First-principles data

crystal	space group	system	method	remark	result
SiO2 on the polar planes of Al0.25Ga0.75N	-	Ga atom (bonded to 1 H at 1.88 Å and 4 N at 1.97 to 2.02 Å; bonded to the added H; 3.9 Å into the Al0.25Ga0.75N from the interface at the N face (000-1) of Al0.25Ga0.75N) at interstitial H (charge -1; 4.5 Å into the Al0.25Ga0.75N from the interface at the N face (000-1) of Al0.25Ga0.75N) in a stack	r2SCAN ΔSCF on HSE06 geometries	atoms' shifts narrowly missed their lab check; one small model of the interface	Ga 2p CLS vs. the mean BE in the defect-free Al0.25Ga0.75N interior -0.60 eV
amorphous In-Zn oxide (In:Zn = 1:5)	-	Zn atom (bonded to 5 O; 3.89 Å from the defect) at an O vacancy holding one H (charge +1; as H on metal; the missing O was bonded to 4 Zn; nearest metals Zn at 1.9 Å, Zn at 2.0 Å, Zn at 2.2 Å, Zn at 2.3 Å and Zn at 2.7 Å)	HSE06 on r2SCAN geometries	such values missed their lab check; a learned potential made the glass	⁶⁷Zn quadrupole coupling C_Q (eQV_zz/h) 10.3 MHz
Si	Fd-3m	undissociated screw dislocation with interstitial Au at its core,, Burgers vector 1/2⟨110⟩, line along ⟨110⟩, core structure: glide set, reconstructed with a double period, one defect per 15.4 Å of line	HSE06 on r2SCAN geometries	the same calculation in r2SCAN missed its lab check	dislocation binding energy for a Fermi level 0.22 eV above the valence band maximum, positive if attractive 2.11 eV; dislocation binding energy for a Fermi level 0.95 eV above the valence band maximum, positive if attractive 2.60 eV
amorphous mixed oxide of indium, gallium and zinc in the atomic proportions 1:1:2	-	O atom (bonded to 1 In, 1 Ga and 1 Zn; 3.71 Å from the defect) at an O vacancy holding one H (charge +1; as H on metal; the missing O was bonded to 2 Ga and 1 Zn; nearest metals Ga at 1.8 Å, Zn at 2.2 Å, Ga at 2.9 Å, Zn at 3.1 Å and Zn at 3.2 Å)	r2SCAN	not checked against measurements; a learned potential made the glass; includes a lasting rearrangement of the glass; without the cell's charged background, about 0.2 eV higher per unit of positive charge; with the core hole its sign may differ	O 1s binding energy shift in the initial-state approximation, relative to the O mean in the pristine film 0.07 eV; O 1s binding energy shift in the initial-state approximation, relative to the same atom without the defect 0.34 eV
single oxygen vacancy with an added NH unit near the amorphous HfO2/amorphous In2O3 heterointerface	-	0.0 angstroms inside the HfO2 (amorphous) from interface 1	r2SCAN	one site in one model; the glass itself may hold the carrier; the passivant doesn't stay bonded at the defect; the defect moves or rebonds away from this site; includes a wider rearrangement of the stack; the same calculation in HSE06 missed its lab check	E(+3/0) − E_V, with E_V of amorphous In2O3 0.87 eV
Ta-N bond breaking by aqueous HCl etchant on surface-oxidized Ta nitride (surface cluster model TaO(OH)2-NHTaO(OH)2)	-	3 additional explicit water molecules, 1 M preassociated etchant, incoming ligand binds to the metal first	B3LYP-D4/C-PCM	this method missed its lab check; the metal has fewer neighbors than in many solids, so may react far more easily than its film; the metal may hold too few waters; ωB97M-V's barriers on metals are below measured ones; forms with a further bridge, which can be much lower, were left out	free energy rise between the two structures that determine the ωB97M-V barrier (25 °C) 38.8 kJ mol⁻¹
homogeneous gas reaction Nb(CH3O)5 + CH3 → Nb(CH3O)4(HCHO) + CH4 (abstraction route)	-	-	PW6B95-D3(BJ)//ωB97X-D3(BJ)	the same calculation in ωB97M-V missed its lab check on activation energies	activation enthalpy ΔH‡ at 298 K for the doublet pathway from isolated reactants 26.5 kJ mol⁻¹
SiCl4(ads) → SiCl3(ads) + Cl(ads) on Si-terminated IrSi(011), axes b < a < c, at an F precoverage of 5.1 nm⁻²	-	supercell area of 1.57 nm²	harmonic transition-state theory on rev-vdW-DF2	this method missed its lab check on clean surfaces' barriers; the barrier may be too high, as the path starts above the reactants' lowest state; the surface itself rearranges; the layer rearranges into a higher form than its reference, and a lower one may exist; may be too fast, as any rise to the separated fragments isn't counted	log10 of the rate constant of the forward reaction in s⁻¹ at 200 °C -9.0; log10 of the rate constant of the forward reaction in s⁻¹ at 300 °C -5.4; log10 of the rate constant of the forward reaction in s⁻¹ at 400 °C -2.8; log10 of the reactive sticking probability at 300 °C, assuming no blocking by the layer -17.7